First-principles data

Within LAK + Landauer transport, substitutional W on the Al site at the Σ5(210)[001] symmetric tilt grain boundary of CsCl-type NiAl (2.73 solute atoms per nm²) (remark: the same calculation in r2SCAN missed its lab check on pure metals' clean boundaries; may not be converged) is found to have a specific resistance added to the clean boundary's of 0.468 fΩ m², a specific resistance of 1.32 fΩ m², a mean electron reflection probability of 57.2 % and a Landauer conductance per area of 0.4336 ×10¹⁵ S/m². The reaction C=C + HCl → C(Cl)-CH of one molecule with one C=C bond in hydrogenated amorphous carbon (a-C:H) with 36% H (modelled as C96H54) (at one 1.37 Å bond picked for a low product, with the attacked C bonded to 1 H and 2 C, and the double bond's other C to 3 C at angles of 108° and 127° to the bond) was studied in PBE0-D3(BJ) on r2SCAN+rVV10 geometries (remark: the same calculation in r2SCAN+rVV10 missed its lab check on reaction energies; the glass is a bond-switching model), where its reaction energy (from the free gas and the empty glass, negative if favourable) equals -1.70 eV. Within HSE06, Crᵢ in ZnTe [F4̄3m, #216] (remark: a lower state may be missing; the guest may have taken a host atom's site; a charge may not be stable; this method missed its lab check) is found to have a lowest stable charge of -1 e. Within PBE0-D3(BJ) on r2SCAN+rVV10 geometries, the reaction Se-Se + HCl → Se-Cl + H-Se of one molecule with one Se-Se bond in GeSe₂ in the amorphous state (at the bond with the lowest transition state found) (remark: barely checked against measurements; a learned potential made the glass; probably about 0.2 eV too low, to judge by coupled cluster on molecules; the attacked bond doesn't fully break) is found to have an activation barrier (from the molecule's lowest state beside the bond) of 1.55 eV. Within r2SCAN on HSE06 geometries, Zn_Al in wurtzite AlN (charge 0, spin 1/2, about C3v symmetry, nucleus: Al with 4 N at 1.89 to 1.90 Å, 2.89 Å from the atom with the most spin) is found to have a quadrupole coupling eQVzz/h of ²⁷Al of 1.44 MHz and a net spin on the atom (in its Voronoi cell) of -0.003 electrons. Within PBEsol on r2SCAN geometries, Ir migration by the vacancy mechanism in CuAl2 [I4/mcm] (starting from Ir on Al's site and a vacancy of Al, whose lowest pair has Ir moved to Cu's site) (remark: not checked against measurements; a lower, disordered structure isn't counted; activation energies built on it missed their lab check) is found to have a migration barrier (in all three dimensions) of 1.10 eV and a top of the highest hop in which the guest moves (above the lowest guest-vacancy pair) of 1.10 eV. Within RPBE on rescaled r2SCAN geometries, cleavage along a (100) plane doped with Pt at Mo sites in Mo [Im3̄m, #229] (2.52 Pt per nm² or 1 per 4 primitive cells of the plane, neutral cell, cut between atomic planes 1.58 Å apart) (remark: the same calculation in r2SCAN missed its lab check; may be of another magnetic state) is found to have a change in the relaxed work of separation per Pt atom (its segregation energy from the crystal to the new surface, negative if it embrittles) of -2.18 eV and a relative change in the relaxed work of separation (from the pure crystal's) of -14.5 %. the reaction of surface-bound H₂O with one iodine adatom to yield HI and OH, both adsorbed, on the Si-terminated (210) face of HfSi (b axis shortest, a axis longest) was studied in harmonic transition-state theory on r2SCAN+rVV10//rev-vdW-DF2 (remark: the same calculation in rev-vdW-DF2 missed its lab check on barriers), where its log10 of the backward rate constant in s⁻¹ (300 °C, per site at unit coverages) equals 10.3. Within r2SCAN ΔSCF, F on O's site next to S on O's site in monoclinic HfO2 [P21/c] (charge -1, on the O site with 3 Hf at 2.04 to 2.14 Å, atom: F with 3 Hf at 2.12 to 2.36 Å, 5 O at 2.47 to 2.68 Å and 1 S at 2.65 Å, part of the defect) (remark: such values missed their lab check, which had only other elements) is found to have a core-level F 1s binding-energy shift (relative to F on O's site at charge +1) of -1.29 eV, an initial-state part of the F 1s shift (relative to F on O's site at charge +1) of -1.06 eV and a final-state (screening) part of the F 1s shift (relative to F on O's site at charge +1) of -0.23 eV. Within r²SCAN, an O vacancy near the SiO₂/Si₀.₇₅Ge₀.₂₅(110) interface, with Si₀.₇₅Ge₀.₂₅ strained to Si (4.3 Å into the amorphous SiO2 from interface 1, at a site bonded to 2 Si) (remark: one site in one model; the same calculation in HSE06 missed its lab check) is found to have an effective correlation energy U (charge +1) of -2.03 eV. Within PBEsol, a random distribution of Sn on the Ir sublattice of Ir [Fm3̄m, #225] (12.0 per 100 lattice sites) is found to have a density of 20.7 g/cm³ and a volume change from the perfect crystal with as many sites (uncertain by 0.5 points or more) of 4.4 %. Within r²SCAN, an In atom (bonded to 5 O; to 4 O without the defect; 3.05 Å from the defect) at an O vacancy (charge +2; the missing O was bonded to 1 In and 2 Ga; nearest metals Ga at 2.4 Å, Ga at 2.6 Å, In at 2.6 Å, In at 3.0 Å and Ga at 3.1 Å) in amorphous indium gallium oxide with an atomic In:Ga ratio of 1:5 (remark: not checked against measurements; a learned potential made the glass; includes a lasting rearrangement of the glass; without the cell's charged background, about 0.2 eV higher per unit of positive charge; with the core hole its sign may differ) is found to have an initial-state In 1s binding-energy shift (relative to its element's mean in the defect-free film) of -0.16 eV and an initial-state In 1s binding-energy shift (relative to the same atom without the defect) of -0.50 eV. Within harmonic transition-state theory on rev-vdW-DF2, the reaction Mo(NH2)(CO)3* → Mo(CO)3* + NH2* on Mo/N-terminated β-Mo2N(001) (remark: this method missed its lab check on barriers; a ligand is bound by another atom than usual) is found to have a log10 of the backward rate constant in s⁻¹ (300 °C, per site at unit coverages) of 9.2. An O atom (bonded to 2 Ga and 1 Zn; 3.45 Å from the defect) at interstitial H (charge +1; as a hydroxyl; nearest metals Zn at 2.5 Å, In at 2.7 Å, Zn at 3.0 Å, Zn at 3.1 Å and Ga at 3.4 Å) in amorphous InGaZnO₄ with a low mass density of 5.24 g cm⁻³ was studied in r²SCAN (remark: not checked against measurements; a learned potential made the glass; includes a lasting rearrangement of the glass; without the cell's charged background, about 0.2 eV higher per unit of positive charge; with the core hole its sign may differ), where its initial-state O 1s binding-energy shift (relative to its element's mean in the defect-free film) equals 0.11 eV and its initial-state O 1s binding-energy shift (relative to the same atom without the defect) equals 0.12 eV. Within r²SCAN, H interstitial in amorphous In-Sn-Zn-O (In:Sn:Zn = 1:1:1) (150-atom sample no. 1) (remark: a learned potential made the glass; not checked against measurements) is found to have a mean energy over all O sites, relative to the most stable form found (charge +1) of 1.04 eV and a standard deviation of the energy over all O sites (charge +1) of 0.36 eV. Within optB86b-vdW on r2SCAN geometries, K_Al in AlOs [Pm3̄m, #221] (remark: not checked against measurements) is found to have a solution energy (against bulk K and bulk Al) of 8.00 eV. the homogeneous gas-phase protolytic reaction between BCl₃ and CH₃SH producing BCl₂SCH₃ and HCl was studied in PW6B95-D3(BJ)//ωB97X-D3(BJ), where its reaction enthalpy at 298 K equals -5.6 kJ/mol. Within binary-encounter-Bethe (BEB) theory on G0W0 levels//ωB97X-D3(BJ), gaseous Ge(CF3) (name: (trifluoromethyl)germanium) (remark: not checked against measurements) is found to have an electron energy at the peak of the ionization cross section of 90 eV. the formation of GeH₃ and OH from GeH₄ and a free O atom via gas-phase abstraction was studied in ωB97M-V//ωB97X-D3(BJ), where its reaction enthalpy at 298 K equals -75.1 kJ/mol, its Gibbs energy of reaction at 100 °C and 1 bar equals -88.2 kJ/mol, its Gibbs energy of reaction at 200 °C and 1 bar equals -91.8 kJ/mol, its Gibbs energy of reaction at 300 °C and 1 bar equals -95.4 kJ/mol and its Gibbs energy of reaction at 400 °C and 1 bar equals -98.9 kJ/mol. Ce on Ga's site in beta-Ga2O3 [C2/m] (octahedral Ga site, charge +1, no free-carrier scattering, 1e20 defects/cm³) was studied in r2SCAN + T-matrix and Boltzmann transport (remark: this method missed its lab check on dopants that give free carriers; the longest shear waves are probably too slow), where its mean phonon-defect scattering rate from the mass change alone (1 THz) equals 0.091 ns⁻¹. One extra P atom in ZrSi₂ [Cmcm, #63] (having taken the site of one Si, which it pushed off) was studied in PBEsol (remark: not checked against measurements; a host atom left its site as it relaxed), where its formation energy relative to that of P's most stable site (extreme Zr-rich limit, where a native defect costs no energy) equals 4.13 eV, its formation energy relative to that of P's most stable site (extreme Si-rich limit, where a native defect costs no energy) equals 2.34 eV and its formation energy relative to that of P's most stable site (chemical potentials midway between their two extremes) equals 3.22 eV. A surface Zn atom (bonded to 3 O, and to F of the adsorbate; 2.6 Å below the adsorbate-free surface's top heavy atom) beside reacted HF (split into F (on Zn) and H (on O)) on fluorinated wurtzite ZnO(101̄0) with 11.9 F per nm² (coverage 0.75 per nm²) was studied in HSE06 ΔSCF on r2SCAN+rVV10 geometries (remark: its lab check passed, but had no case like this; the surface is metastable, as it has a lower form; other products may be lower), where its core-level Zn 2p3/2 binding-energy shift (relative to the substrate's own line) equals 0.07 eV. gaseous SiFClI (name: chlorofluoroiodosilyl radical) was studied in G0W0@ωB97X-D3(BJ)//ωB97X-D3(BJ) (remark: not checked against measurements), where its binding energy of occupied level 13 (counted from the highest, with levels of like energy grouped) equals 22.0 eV, its binding energy of occupied level 14 (counted from the highest, with levels of like energy grouped) equals 26.0 eV and its binding energy of occupied level 15 (counted from the highest, with levels of like energy grouped) equals 37.7 eV. Within HISS, O vacancy near the amorphous ZrO₂/amorphous SiO₂ interface (4.7 Å into the amorphous ZrO2 from interface 2, at a site bonded to 2 Zr) (remark: one site in one model; a metastable level in HSE06; the glass itself may hold the carrier; includes a wider rearrangement of the stack; not converged with the cell's size; an unsure charge correction; a lower structure may be missing; the same calculation in HSE06 missed its lab check) is found to have a transition level above valence band of amorphous ZrO2 (+2/+1) of 5.10 eV. Ga-doped polar orthorhombic Hf₀.₂₅Zr₀.₇₅O₂ (Pca2₁) with Ga on 12.5% of cation sites and charge-compensating vacancies on 3.12% of O sites (stress-free, one quasi-random Zr21Hf7Ga4O62 cell) was studied in LDA (remark: not checked against measurements; the polar phase is strongly distorted; uncertain, as one strain is very soft), where its Hill bulk modulus equals 194 GPa and its Hill shear modulus equals 68 GPa. an Ir atom dissolved interstitially in amorphous Hf₂Si₂O₅N₂ (mean over cells' lowest sites) was studied in PBEsol on r2SCAN geometries (remark: not checked against measurements; a learned potential made the glass), where its transition level above valence band (+3/+1) equals 0.61 eV and its transition level above valence band (+1/-1) equals 1.48 eV. Within r2SCAN-D4//ωB97X-D3(BJ), the gas-phase ligand exchange Nb((CH3)3CN)(N(CH3)2)3 + BCl3 → Nb((CH3)3CN)(N(CH3)2)2Cl + BCl2N(CH3)2 (remark: not checked against measurements) is found to have a reaction enthalpy at 298 K of -165.2 kJ/mol. Within r2SCAN+rVV10, the band of the antisymmetric C-H stretch of CH3 bonded to Ga (4 modes per cell) at the reacting site after the step GaMe3 → GaMe2* + Me* on pristine Ru(0001) (1.0 nm² cell) (remark: such values missed their lab check in r2SCAN+rVV10; the product may have lower forms) is found to have a harmonic wavenumber (intensity-weighted mean) of 3110 cm-1, an anharmonic wavenumber (Morse estimate) of 2981 cm-1 and a harmonic wavenumber with D in place of H of 2303 cm-1. Within r2SCAN+rVV10, the etch step *ZrF + HF(g) → *ZrF-F + H (on 1 O), where F is shared with Zr (HF splitting its H-F bond; once the site has reacted with 1 HF) on clean monoclinic ZrO₂(1̄11) surface (1.33 nm² cell) (remark: the saddle covers only a later part of the step) is found to have a zero-point correction to the activation barrier (from the start of the path) of -0.01 eV and a zero-point correction to the transition-state energy (relative to the separated reactants) of 0.11 eV. oxygen-doped 4H-SiC (P6_3mc) containing 3.0×10²¹ cm⁻³ of substitutional O_Si (6.25% of that sublattice) (periodic array of neutral dopants, site beside 4 C (quasi-cubic), at the undoped r2SCAN lattice, site symmetry m, no spin-orbit coupling) was studied in TASK on r2SCAN geometries (remark: not checked against measurements; the structure may be peculiar to so small a cell; another form is close in energy, and other methods may prefer it; the valence band edge is ill-defined), where its calculated mean energy of the O p level in the gap (above the valence band edge) equals 0.23 eV, its calculated bottom of the O p level in the gap (above the valence band edge) equals -0.04 eV, its calculated top of the O p level in the gap (above the valence band edge) equals 0.58 eV, its filling of the O p level in the gap equals 100 % and its share on O of the O p level in the gap equals 35 %. parallel bilayer GaSe sliding from the AbbA BccB to the AbbA CaaC configuration (under a vertical pressure of 2 GPa, sites lettered from the bottom, anions in capitals) was studied in LDA (remark: not checked against measurements), where its 2D elastic constant C11 of one layer equals 80.8 N/m and its 2D elastic constant C12 of one layer equals 19.1 N/m. the gas-phase ligand exchange Ni(acac)2 + SiCl4 → Ni(acac)Cl + SiCl3OC(CH3)(CHC(CH3)(O)) (acac: acetylacetonate) was studied in ωB97X-D3(BJ), where its Si-Cl distance (reacting bond in the second reactant) equals 2.02 Å, its Si-Cl Mayer bond order (reacting bond in the second reactant) equals 1.25 and its Hirshfeld charge on the Si in the second reactant equals 0.34 e.